Simulation summary

With r²SCAN, we obtain for an O atom (of a hydroxyl; neighbours Ga at 1.88 Å (which has 4 O), In at 2.21 Å (6 O); H at 1.000 Å; 1.0 Å from the defect) at interstitial H (charge +1; as a hydroxyl; nearest metals Ga at 2.3 Å, In at 2.6 Å, Ga at 2.8 Å, Ga at 2.8 Å and Ga at 2.9 Å) in amorphous In-Ga-Zn oxide (In:Ga:Zn = 1:2:1) (remark: not checked against measurements; a learned potential made the glass; without the cell's charged background, about 0.2 eV higher per unit of positive charge; with the core hole its sign may differ) an initial-state O 1s binding energy relative to the average for oxygen in the defect-free film of 1.04 eV and an O 1s BE shift (initial state only, same atom, defective minus pristine) of 1.47 eV.

Calculations on an O atom (bonded to 3 In and 1 Ga; 2.98 Å from the defect) at an O vacancy holding two H (charge 0; as two H on metals; the missing O was bonded to 3 In; nearest metals In at 1.9 Å, In at 2.1 Å, In at 2.3 Å, In at 3.1 Å and Ga at 3.4 Å) in amorphous In-Ga-Zn oxide (In:Ga:Zn = 2:1:1) with r²SCAN (remark: not checked against measurements; a learned potential made the glass; with the core hole its sign may differ) yield an initial-state O 1s binding energy relative to the average for oxygen in the defect-free film of 0.06 eV and an O 1s BE shift (initial state only, same atom, defective minus pristine) of -0.14 eV.

Calculations on an O atom (neighbours Ga at 1.82 Å (which has 4 O), Ga at 1.85 Å (4 O), Zn at 2.02 Å (5 O)) in amorphous In-Ga-Zn oxide (In:Ga:Zn = 1:4:1) (defect-free, quenched sample 6) with r²SCAN (remark: not checked against measurements; a learned potential made the glass) yield an initial-state O 1s binding energy relative to the average for oxygen in the defect-free film of -0.38 eV.

With r²SCAN, we obtain for an O atom (bonded to 3 In and 1 Ga; 2.43 Å from the defect) at an O vacancy holding one H (charge -1; as H on metal; the missing O was bonded to 2 In and 1 Ga; nearest metals Ga at 1.5 Å, In at 2.0 Å, In at 2.6 Å, In at 3.2 Å and Ga at 3.2 Å) in a-InGaO (In:Ga = 2:1) (remark: not checked against measurements; a learned potential made the glass; it may ionize in a larger cell; metals trap two of the electrons, and in HSE06 such forms are almost never as stable as charge +1; without the cell's charged background, about 0.2 eV higher per unit of positive charge; with the core hole its sign may differ) an initial-state O 1s binding energy relative to the average for oxygen in the defect-free film of -0.22 eV and an O 1s BE shift (initial state only, same atom, defective minus pristine) of -0.23 eV.

Calculations on an O atom (of a hydroxyl; neighbours Zn at 2.07 Å (which has 4 O), Zn at 2.10 Å (4 O), In at 2.20 Å (5 O); H at 0.982 Å; 0.98 Å from the defect) at interstitial H (charge -1; as a hydroxyl; nearest metals Zn at 2.3 Å, Zn at 2.3 Å, Zn at 2.6 Å, In at 2.6 Å and In at 2.6 Å) in amorphous In-Zn oxide (In:Zn = 1:5) with r²SCAN (remark: not checked against measurements; a learned potential made the glass; metals trap two of the electrons, and in HSE06 such forms are almost never as stable as charge +1; without the cell's charged background, about 0.2 eV higher per unit of positive charge; with the core hole its sign may differ) yield an initial-state O 1s binding energy relative to the average for oxygen in the defect-free film of 1.24 eV and an O 1s BE shift (initial state only, same atom, defective minus pristine) of 1.41 eV.

Calculations on an O atom (bonded to 2 Ga and 1 Zn; 2.82 Å from the defect) at an O vacancy (charge +2; the missing O was bonded to 2 Ga and 1 Zn; nearest metals Ga at 2.3 Å, Ga at 2.5 Å, Ga at 2.6 Å, Zn at 3.1 Å and Ga at 3.4 Å) in a-GaZnO (Ga:Zn = 2:1) with r²SCAN (remark: not checked against measurements; a learned potential made the glass; without the cell's charged background, about 0.2 eV higher per unit of positive charge; with the core hole its sign may differ) yield an initial-state O 1s binding energy relative to the average for oxygen in the defect-free film of 0.37 eV and an O 1s BE shift (initial state only, same atom, defective minus pristine) of 0.17 eV.

Calculations on interstitial H (charge -1; with two electrons trapped on metals) in amorphous In-Ga-Zn oxide (In:Ga:Zn = 2:1:2) with r²SCAN (remark: not checked against measurements; a learned potential made the glass; without the cell's charged background, about 0.2 eV higher per unit of positive charge; with the core hole its sign may differ; most sites may ionize in a larger cell; some sites aren't minima in HSE06; most sites include a lasting rearrangement of the glass; most sites are probably less stable than at charge +1) yield an initial-state O 1s BE shift (avg. over non-OH O within 4 Å of the defect vs. same atoms without it, avg. of 30 sites) of -0.05 eV, a lowest of 30 per-site averages of the initial-state O 1s XPS binding energy shift for non-hydroxyl oxygen within 4 Å of the defect, with respect to the same atoms in its absence of -0.17 eV and a ΔBE(O 1s) (initial state, with defect minus without for the same atoms, mean over non-OH O at r ≤ 4 Å from the defect, max over 30 sites) of 0.24 eV.

Calculations on an O atom (bonded to 3 In; 3.96 Å from the defect) at interstitial H (charge +1; as a hydroxyl; nearest metals In at 2.6 Å, In at 2.6 Å, In at 2.6 Å, In at 2.8 Å and In at 3.4 Å) in a-InZnO (In:Zn = 5:1) with r²SCAN (remark: not checked against measurements; a learned potential made the glass; without the cell's charged background, about 0.2 eV higher per unit of positive charge; with the core hole its sign may differ) yield an initial-state O 1s binding energy relative to the average for oxygen in the defect-free film of -0.27 eV and an O 1s BE shift (initial state only, same atom, defective minus pristine) of 0.24 eV.

Calculations on an O atom (bonded to 3 Ga; 2.86 Å from the defect) at an O vacancy holding one H (charge -1; as H on metal; the missing O was bonded to 3 Ga; nearest metals Ga at 2.0 Å, Ga at 2.0 Å, Ga at 2.6 Å, Ga at 2.7 Å and Ga at 3.0 Å) in amorphous Ga<sub>2</sub>O<sub>3</sub> with r²SCAN (remark: not checked against measurements; a learned potential made the glass; metals trap two of the electrons; without the cell's charged background, about 0.2 eV higher per unit of positive charge; with the core hole its sign may differ) yield an initial-state O 1s binding energy relative to the average for oxygen in the defect-free film of -0.03 eV and an O 1s BE shift (initial state only, same atom, defective minus pristine) of -0.33 eV.

Calculations on an O atom (bonded to 1 In and 3 Zn; 3.31 Å from the defect) at two interstitial H from a split H2 (charge 0; as one H on metal and a hydroxyl; the metals nearest to either H are Zn at 1.6 Å, Zn at 1.7 Å, Zn at 2.5 Å, Zn at 2.5 Å and In at 2.7 Å) in a-InZnO (In:Zn = 1:3) with r²SCAN (remark: not checked against measurements; a learned potential made the glass; includes a lasting rearrangement of the glass; with the core hole its sign may differ) yield an initial-state O 1s binding energy relative to the average for oxygen in the defect-free film of 0.19 eV and an O 1s BE shift (initial state only, same atom, defective minus pristine) of 0.25 eV.

With r²SCAN, we obtain for an O atom (of a hydroxyl; neighbours Zn at 2.03 Å (which has 5 O), Zn at 2.05 Å (4 O), Zn at 2.18 Å (6 O); H at 0.971 Å; 0.97 Å from the defect) at interstitial H (charge -1; as a hydroxyl; nearest metals Zn at 2.4 Å, Zn at 2.5 Å, Zn at 2.5 Å, Zn at 2.6 Å and In at 3.0 Å) in a-InZnO (In:Zn = 2:1) (remark: not checked against measurements; a learned potential made the glass; it may ionize in a larger cell; metals trap two of the electrons, and in HSE06 such forms are almost never as stable as charge +1; without the cell's charged background, about 0.2 eV higher per unit of positive charge; with the core hole its sign may differ) an initial-state O 1s binding energy relative to the average for oxygen in the defect-free film of 0.13 eV and an O 1s BE shift (initial state only, same atom, defective minus pristine) of 0.28 eV.

Calculations on an O atom (bonded to 2 In and 1 Ga; 2.77 Å from the defect) at an O vacancy holding two H (charge 0; as two H on metals; the missing O was bonded to 2 In and 2 Ga; nearest metals Ga at 2.2 Å, Ga at 2.2 Å, In at 2.3 Å, In at 2.8 Å and In at 3.4 Å) in a-InGaO (In:Ga = 1:1) with r²SCAN (remark: not checked against measurements; a learned potential made the glass; with the core hole its sign may differ) yield an initial-state O 1s binding energy relative to the average for oxygen in the defect-free film of -0.78 eV and an O 1s BE shift (initial state only, same atom, defective minus pristine) of 0.07 eV.

With r²SCAN, we obtain for an O atom (bonded to 3 In; 3.08 Å from the defect) at an O vacancy with one H 3.3 Å away (charge -1; as H on metal; the missing O was bonded to 3 In; the metals nearest to the vacant site are In at 1.4 Å, In at 1.9 Å, In at 2.3 Å, In at 3.1 Å and In at 3.8 Å) in amorphous In2O3 (remark: not checked against measurements; a learned potential made the glass; metals trap two of the electrons, and in HSE06 such forms are almost never as stable as charge +1; without the cell's charged background, about 0.2 eV higher per unit of positive charge; with the core hole its sign may differ) an initial-state O 1s binding energy relative to the average for oxygen in the defect-free film of -0.64 eV and an O 1s BE shift (initial state only, same atom, defective minus pristine) of -0.03 eV.

Calculations on an O atom (bonded to 1 In, 1 Ga and 2 Zn; 2.99 Å from the defect) at an O vacancy (charge 0; the missing O was bonded to 1 In and 3 Zn; nearest metals In at 1.4 Å, Zn at 1.9 Å, Zn at 2.0 Å, Zn at 2.2 Å and Zn at 3.2 Å) in non-crystalline In–Ga–Zn oxide with [In]:[Ga]:[Zn] = 2:1:3 with r²SCAN (remark: not checked against measurements; a learned potential made the glass; with the core hole its sign may differ) yield an initial-state O 1s binding energy relative to the average for oxygen in the defect-free film of 0.51 eV and an O 1s BE shift (initial state only, same atom, defective minus pristine) of 0.07 eV.

Calculations on an O atom (bonded to 2 In and 2 Ga; 2.59 Å from the defect) at an O vacancy holding one H (charge +1; as H on metal; the missing O was bonded to 2 In, 1 Ga and 1 Zn; nearest metals Ga at 1.8 Å, Zn at 2.1 Å, In at 2.2 Å, In at 2.5 Å and In at 3.4 Å) in non-crystalline In–Ga–Zn oxide with [In]:[Ga]:[Zn] = 3:2:1 with r²SCAN (remark: not checked against measurements; a learned potential made the glass; without the cell's charged background, about 0.2 eV higher per unit of positive charge; with the core hole its sign may differ) yield an initial-state O 1s binding energy relative to the average for oxygen in the defect-free film of 0.16 eV and an O 1s BE shift (initial state only, same atom, defective minus pristine) of 0.30 eV.

Calculations on an O atom (bonded to 3 Ga; 3.32 Å from the defect) at an O vacancy holding one H (charge -1; as H on metal; the missing O was bonded to 1 In, 2 Ga and 1 Zn; nearest metals Zn at 1.6 Å, Ga at 2.0 Å, Ga at 2.1 Å, In at 2.5 Å and Ga at 2.9 Å) in non-crystalline In–Ga–Zn oxide with [In]:[Ga]:[Zn] = 2:3:1 with r²SCAN (remark: not checked against measurements; a learned potential made the glass; it may ionize in a larger cell; metals trap two of the electrons, and in HSE06 such forms are almost never as stable as charge +1; without the cell's charged background, about 0.2 eV higher per unit of positive charge; with the core hole its sign may differ) yield an initial-state O 1s binding energy relative to the average for oxygen in the defect-free film of 0.31 eV and an O 1s BE shift (initial state only, same atom, defective minus pristine) of 0.10 eV.

Calculations on an O atom (of a hydroxyl; neighbours Zn at 2.06 Å (which has 5 O), Zn at 2.08 Å (4 O), Ga at 2.09 Å (5 O); H at 0.974 Å; 0.97 Å from the defect) at interstitial H (charge -1; as a hydroxyl; nearest metals Zn at 2.5 Å, Ga at 2.6 Å, Ga at 2.6 Å, Zn at 2.7 Å and Zn at 2.9 Å) in a-GaZnO (Ga:Zn = 1:1) with r²SCAN (remark: not checked against measurements; a learned potential made the glass; metals trap two of the electrons; without the cell's charged background, about 0.2 eV higher per unit of positive charge; with the core hole its sign may differ) yield an initial-state O 1s binding energy relative to the average for oxygen in the defect-free film of 0.12 eV and an O 1s BE shift (initial state only, same atom, defective minus pristine) of 0.49 eV.

Calculations on an O atom (bonded to 3 Ga; 3.32 Å from the defect) at interstitial H (charge -1; as a hydroxyl; nearest metals Ga at 2.2 Å, Zn at 2.5 Å, Ga at 2.5 Å, Ga at 2.7 Å and Ga at 3.1 Å) in amorphous Ga-Zn oxide (Ga:Zn = 5:1) with r²SCAN (remark: not checked against measurements; a learned potential made the glass; metals trap two of the electrons; includes a lasting rearrangement of the glass; without the cell's charged background, about 0.2 eV higher per unit of positive charge; with the core hole its sign may differ) yield an initial-state O 1s binding energy relative to the average for oxygen in the defect-free film of 0.36 eV and an O 1s BE shift (initial state only, same atom, defective minus pristine) of -0.60 eV.

With r²SCAN, we obtain for an O atom (bonded to 2 In and 2 Zn; to 2 In and 1 Zn without the defect; 2.75 Å from the defect) at an O vacancy holding two H (charge 0; as two H on metals; the missing O was bonded to 1 In, 1 Ga and 2 Zn; nearest metals In at 2.1 Å, Zn at 2.1 Å, Zn at 2.1 Å, Ga at 2.5 Å and Zn at 3.4 Å) in non-crystalline In–Ga–Zn oxide with [In]:[Ga]:[Zn] = 1:1:2 (remark: not checked against measurements; a learned potential made the glass; with the core hole its sign may differ) an initial-state O 1s binding energy relative to the average for oxygen in the defect-free film of 0.11 eV and an O 1s BE shift (initial state only, same atom, defective minus pristine) of 0.25 eV.

Calculations on an O atom (bonded to 4 Zn; 2.70 Å from the defect) at an O vacancy holding one H (charge +1; as H on metal; the missing O was bonded to 1 Ga and 3 Zn; nearest metals Ga at 1.7 Å, Zn at 2.2 Å, Zn at 2.3 Å, Zn at 2.6 Å and Zn at 3.4 Å) in a-GaZnO (Ga:Zn = 1:2) with r²SCAN (remark: not checked against measurements; a learned potential made the glass; without the cell's charged background, about 0.2 eV higher per unit of positive charge; with the core hole its sign may differ) yield an initial-state O 1s binding energy relative to the average for oxygen in the defect-free film of -0.24 eV and an O 1s BE shift (initial state only, same atom, defective minus pristine) of 0.46 eV.

With r²SCAN, we obtain for an O atom (neighbours Ga at 1.77 Å (which has 3 O), Ga at 1.83 Å (4 O), Zn at 2.08 Å (5 O); 3.12 Å from the defect) at an O vacancy (charge +2; the missing O was bonded to 1 In, 1 Ga and 1 Zn; nearest metals In at 2.1 Å, Ga at 2.4 Å, Zn at 2.7 Å, Ga at 3.6 Å and Ga at 3.7 Å) in amorphous InGaZnO<sub>4</sub> cooled from the melt at 3 K/ps (remark: not checked against measurements; a learned potential made the glass; includes a lasting rearrangement of the glass; without the cell's charged background, about 0.2 eV higher per unit of positive charge; with the core hole its sign may differ) an initial-state O 1s binding energy relative to the average for oxygen in the defect-free film of 0.99 eV and an O 1s BE shift (initial state only, same atom, defective minus pristine) of 0.89 eV.

Calculations on an O atom (bonded to 4 Zn; 3.40 Å from the defect) at interstitial H (charge -1; as a hydroxyl; nearest metals Zn at 2.3 Å, Zn at 2.7 Å, Zn at 2.7 Å, Ga at 2.8 Å and In at 2.8 Å) in amorphous In-Ga-Zn oxide (In:Ga:Zn = 1:1:4) with r²SCAN (remark: not checked against measurements; a learned potential made the glass; metals trap two of the electrons, and in HSE06 such forms are almost never as stable as charge +1; includes a lasting rearrangement of the glass; without the cell's charged background, about 0.2 eV higher per unit of positive charge; with the core hole its sign may differ) yield an initial-state O 1s binding energy relative to the average for oxygen in the defect-free film of 0.71 eV and an O 1s BE shift (initial state only, same atom, defective minus pristine) of 0.63 eV.

With r²SCAN, we obtain for an O atom (bonded to 3 In and 1 Zn; 3.42 Å from the defect) at interstitial H (charge -1; as H on metal; nearest metals Zn at 1.6 Å, Zn at 1.8 Å, Ga at 2.5 Å, Zn at 3.1 Å and In at 3.2 Å) in non-crystalline In–Ga–Zn oxide with [In]:[Ga]:[Zn] = 1:3:6 (remark: not checked against measurements; a learned potential made the glass; usually not the lowest form at this charge; without the cell's charged background, about 0.2 eV higher per unit of positive charge; with the core hole its sign may differ) an initial-state O 1s binding energy relative to the average for oxygen in the defect-free film of -0.41 eV and an O 1s BE shift (initial state only, same atom, defective minus pristine) of -0.09 eV.

With r²SCAN, we obtain for an O atom (bonded to 1 In and 2 Ga; 2.97 Å from the defect) at an O vacancy (charge 0; the missing O was bonded to 2 In and 1 Ga; nearest metals In at 1.6 Å, Ga at 1.8 Å, In at 2.7 Å, Ga at 3.0 Å and Ga at 3.3 Å) in amorphous In-Ga oxide (In:Ga = 1:2) (remark: not checked against measurements; a learned potential made the glass; with the core hole its sign may differ) an initial-state O 1s binding energy relative to the average for oxygen in the defect-free film of 0.30 eV and an O 1s BE shift (initial state only, same atom, defective minus pristine) of 0.11 eV.